First-principles data

formula	case	theory	remark	¹⁷O quadrupole coupling constant (C_Q) [MHz]
low-density amorphous InGaZnO<sub>4</sub> (4.75 g/cm³)	O atom (bonded to 1 In, 1 Ga and 1 Zn; 2.67 Å from the defect) at an O vacancy (charge 0; the missing O was bonded to 1 In and 2 Ga; nearest metals Ga at 1.5 Å, In at 1.9 Å, Ga at 2.7 Å, Zn at 3.2 Å and Zn at 3.3 Å)	HSE06 on r²SCAN geometries	such values missed their lab check; a learned potential made the glass	3.74